DFT results

DFT-r2SCAN gives Mg3Y3CuZnAl (P-6) an electronic DOS in a window of about ±0.4 eV centered on the Fermi energy of 0.698 states/eV per atom.
TM predicts that a Hf atom occupying a Ca lattice site in CaRuPd2Ga4 (R-3m) (substituted fraction x = 1/4) has an electronic DOS in a window of about ±0.4 eV centered on the Fermi energy of 0.401 states/eV per atom.
DFT-r2SCAN gives Ta3MoAs4P4 (Cm) an electronic DOS in a window of about ±0.4 eV centered on the Fermi energy of 0.274 states/eV per atom.
DFT-PBEsol gives a neutral Cu-on-Al antisite defect in AgCuAl6 (Fm-3m) (32-atom simulation cell) (remark: doubtful) an electronic DOS in a window of about ±0.4 eV centered on the Fermi energy of 0.362 states/eV per atom.
DFT-PBEsol predicts that ZrV2N4 (Cmcm) has an electronic DOS in a window of about ±0.4 eV centered on the Fermi energy of 0.545 states/eV per atom.
DFT-r2SCAN predicts that a neutral Cu vacancy defect in Ac2CoCuO6 (C2/m) (40-atom simulation cell) (remark: doubtful: the cell isn't fully relaxed) has an electronic DOS in a window of about ±0.4 eV centered on the Fermi energy of 0.275 states/eV per atom, a spin polarisation of the electronic states near the Fermi level of -34.62 %, a total magnetic moment per cell of 3.575 μB and a largest atomic spin magnetic moment of 1.898 μB.
DFT-PBEsol predicts that a Zr atom occupying a Np lattice site in cubic Laves phase NpIr2 (substituted fraction x = 1/8) has an electronic DOS in a window of about ±0.4 eV centered on the Fermi energy of 1.991 states/eV per atom, a spin polarisation of the electronic states near the Fermi level of 58.70 %, a total magnetic moment per cell of 22.35 μB and a largest atomic spin magnetic moment of 3.117 μB.
DFT-HSE06 predicts that a Sc atom occupying an Al lattice site in Co2AlSi2 (P-3m1) (substituted fraction x = 1/9) has an electronic DOS in a window of about ±0.4 eV centered on the Fermi energy of 0.243 states/eV per atom.
DFT-HSE06 predicts that BaCaCuO3 (P-1) has an electronic DOS in a window of about ±0.4 eV centered on the Fermi energy of 0.087 states/eV per atom.
r²SCAN+D3(BJ)-ATM predicts that a neutral Cu vacancy defect (next to 1 Au, 1 Cu and 6 Sn) in AuCuSn2 (P-3m1) (36-atom simulation cell) has an electronic DOS in a window of about ±0.4 eV centered on the Fermi energy of 0.329 states/eV per atom.
TASK predicts that Mg4Rh2PtAu (R-3m) has an electronic DOS in a window of about ±0.4 eV centered on the Fermi energy of 0.232 states/eV per atom.
DFT-PBEsol gives a Ga atom occupying a Ge lattice site in La4Ge2As (I-42d) (substituted fraction x = 1/8) an electronic DOS in a window of about ±0.4 eV centered on the Fermi energy of 0.725 states/eV per atom.
optB86b-vdW gives a Si atom occupying a S lattice site in 1T-NbS2 (with 12.5% silicon) an electronic DOS in a window of about ±0.4 eV centered on the Fermi energy of 0.540 states/eV per atom.
DFT-PBEsol predicts that Cr substituting for V in α-Cu3V2O8 (P-1) (1 in 4) has an electronic DOS in a window of about ±0.4 eV centered on the Fermi energy of 0.360 states/eV per atom, a spin polarisation of the electronic states near the Fermi level of -28.65 %, a total magnetic moment per cell of 1.532 μB and a largest atomic spin magnetic moment of 0.494 μB.
DFT-r2SCAN predicts that a neutral Cu-on-Ru antisite defect in Y2Ru3Cu (R-3m) (24-atom simulation cell) has an electronic DOS in a window of about ±0.4 eV centered on the Fermi energy of 0.842 states/eV per atom.
optB86b-vdW predicts that a neutral Ag vacancy defect (5-fold site) in SrAg4 (I4/mmm) (25-atom simulation cell) has an electronic DOS in a window of about ±0.4 eV centered on the Fermi energy of 0.354 states/eV per atom.
MS1 predicts that Ta4N5 (I4/m) has an electronic DOS in a window of about ±0.4 eV centered on the Fermi energy of 0.181 states/eV per atom.
OFR2 gives an Y atom occupying a Ca lattice site in CaMgAl4 (F-43m) (substituted fraction x = 1/8) (remark: doubtful) an electronic DOS in a window of about ±0.4 eV centered on the Fermi energy of 0.529 states/eV per atom.
optPBE-vdW gives a neutral Nb vacancy defect in TiNbZnSn (Pmmm) (32-atom simulation cell) an electronic DOS in a window of about ±0.4 eV centered on the Fermi energy of 0.582 states/eV per atom.
HSE12s predicts that a Pd atom occupying a Cu lattice site in Ti2CuSn (P4/mmm) (substituted fraction x = 1/8) has an electronic DOS in a window of about ±0.4 eV centered on the Fermi energy of 0.740 states/eV per atom.
MS1 predicts that Ca2CuO3 (Immm) has an electronic DOS in a window of about ±0.4 eV centered on the Fermi energy of 0.125 states/eV per atom.
r²SCAN+D3(BJ)-ATM gives a neutral Hf vacancy (site 4 of 4) in Hf7ZrN8 (P-1) (32-atom cell) an electronic DOS in a window of about ±0.4 eV centered on the Fermi energy of 0.241 states/eV per atom.
DFT-PBEsol predicts that a Co atom occupying a Ni lattice site (8-fold site) in Hf2IrNi3Si4 (P-4m2) (substituted fraction x = 1/12) has an electronic DOS in a window of about ±0.4 eV centered on the Fermi energy of 0.332 states/eV per atom.
HSEsol predicts that an Au atom occupying a Ni lattice site in MgNiSi (P4/nmm) (substituted fraction x = 1/8) has an electronic DOS in a window of about ±0.4 eV centered on the Fermi energy of 0.347 states/eV per atom.
HISS gives a Br atom occupying a Se lattice site in Cu2HgSnSe2Te2 (C2) (substituted fraction x = 1/8) an electronic DOS in a window of about ±0.4 eV centered on the Fermi energy of 0.089 states/eV per atom.
DFT-HSE06 predicts that Al substituting for Ta in TaSi2 (P3112) (1 in 9) (remark: doubtful: the average over energy may be far from the value at the Fermi level itself, and can even change the other way) has an electronic DOS in a window of about ±0.4 eV centered on the Fermi energy of 0.229 states/eV per atom.
r²SCAN+rVV10 gives rutile-type RuO2 an electronic DOS in a window of about ±0.4 eV centered on the Fermi energy of 0.616 states/eV per atom.
HISS predicts that the neutral H interstitial in ScRhIn5 (P4/mmm) (28-atom simulation cell) has an electronic DOS in a window of about ±0.4 eV centered on the Fermi energy of 0.253 states/eV per atom.
DFT-HSE06 predicts that Pb substituting for In in ScZrIn (P63/mmc) (1 in 12) (remark: doubtful: the cells may differ in a second way, such as a distortion that only some of them made, so their differences needn't come from the stated change) has an electronic DOS in a window of about ±0.4 eV centered on the Fermi energy of 0.804 states/eV per atom.
HISS gives HfTi3Ni3Si5 (Pm) an electronic DOS in a window of about ±0.4 eV centered on the Fermi energy of 0.441 states/eV per atom.
TM predicts that Pt substituting for Pd in Ba4PdAg3 (Pmm2) (1 in 4) has an electronic DOS in a window of about ±0.4 eV centered on the Fermi energy of 0.714 states/eV per atom.
DFT-r2SCAN predicts that In substituting for Zn in La2Rh3ZnP4 (P-4m2) (1 in 4) has an electronic DOS in a window of about ±0.4 eV centered on the Fermi energy of 0.342 states/eV per atom.